First-principles data

When Tl3In3SnBr8 [#166] is calculated with r²SCAN+rVV10, the field gradient Vzz (Tl) is 4.17 ×10²¹ V/m², the field gradient's asymmetry (Tl) is 0.51, the field gradient Vzz (In) is 1.59 ×10²¹ V/m², the field gradient's asymmetry (In) is 0.47, the quadrupole coupling size (In) is 29.6 MHz and the highest NQR line (In) is 4.85 MHz. We ran r²SCAN+rVV10 on PaTe2I2 [C2/m] and found that its nearest neighbours (Te–Te) is 2.76 Å and its nearest neighbours (Pa–I) is 3.13 Å.